First-principles data

Ag2ScSbO5 (P3) was studied in r²SCAN+rVV10, where its theoretical band gap equals 0.08 eV.
Within r²SCAN+rVV10, PtO7N2 (P2_1/c) is found to have a density of 4.60 g/cm³, an energy above competing phases of 22 meV/atom and a cohesive energy of 3.89 eV/atom.
Within r²SCAN, Ga2PdO3 (P2_1/m) (remark: the magnetic order is undecided) is found to have a net moment of 0.07 μB per atom.
BiSnHgAgSr2 (P3m1) was studied in r²SCAN+rVV10, where its density equals 7.81 g/cm³, its energy above competing phases equals 5 meV/atom, its cohesive energy equals 2.99 eV/atom and its states at Fermi level equals 0.03 per eV per atom.
Within r²SCAN, ZrLuO3F (R3m) is found to have a density of 7.94 g/cm³ and a cohesive energy of 7.10 eV/atom.
Within r²SCAN+rVV10, CoNbAs2 (Pnma) is found to have an energy of formation of -0.29 eV per atom.
Within r²SCAN, Li2Cu2O3 (P21/m) is found to have a net moment of 0.00 μB per atom.
NiLuO2 (I4_1/amd) was studied in r²SCAN+U, where its volume equals 12.4 Å³ per atom.